Simulation summary

the reaction BF3* → BF2* + F* on Ru(0001) by harmonic transition-state theory on r2SCAN+rVV10//rev-vdW-DF2 (remark: the same calculation in rev-vdW-DF2 missed its lab check on barriers) → log10 k_fwd (s⁻¹) at 200 °C 5.8, log10 k_fwd (s⁻¹) at 300 °C 6.7, log10 k_fwd (s⁻¹) at 400 °C 7.4, log₁₀(k_−1/s⁻¹), reverse step, per site with θ = 1 for each reacting adsorbate, T = 300 °C 10.5, base-10 logarithm of the reactive sticking coefficient at 300 °C -5.3
the reaction HF* → F* + H* on Rh(211) by harmonic transition-state theory on r2SCAN+rVV10//rev-vdW-DF2 (remark: the same calculation in rev-vdW-DF2 missed its lab check on barriers; the slab's lower magnetic state isn't used) → log10 k_fwd (s⁻¹) at 200 °C 10.3, log10 k_fwd (s⁻¹) at 300 °C 10.7, log10 k_fwd (s⁻¹) at 400 °C 10.9, log₁₀(k_−1/s⁻¹), reverse step, per site with θ = 1 for each reacting adsorbate, T = 300 °C 4.1, base-10 logarithm of the reactive sticking coefficient at 300 °C -0.2
bond scission of adsorbed MoO(C2H5)Cl2 that gives MoO(C2H4)Cl2* and H* on molybdenum (110) by harmonic transition-state theory on rev-vdW-DF2 (remark: this method missed its lab check on barriers) → log10 k_fwd (s⁻¹) at 200 °C 8.9, log10 k_fwd (s⁻¹) at 300 °C 9.6, log10 k_fwd (s⁻¹) at 400 °C 10.1, log₁₀(k_−1/s⁻¹), reverse step, per site with θ = 1 for each reacting adsorbate, T = 300 °C 3.2
bond scission of adsorbed CH3CNCH that gives CH2CNCH* and H* on iridium (111) by harmonic transition-state theory on optB88-vdW//rev-vdW-DF2 (remark: the same calculation in rev-vdW-DF2 missed its lab check on barriers) → log10 k_fwd (s⁻¹) at 200 °C 6.6, log10 k_fwd (s⁻¹) at 300 °C 7.7, log10 k_fwd (s⁻¹) at 400 °C 8.5, log₁₀(k_−1/s⁻¹), reverse step, per site with θ = 1 for each reacting adsorbate, T = 300 °C 7.1